Computed values

SevenNet-0 (machine-learned potential) predicts that a (010)-oriented surface of LaNbO₄ (space group P2/c) (11.3 Å thin film) has a surface energy γ of 0.78 J m⁻².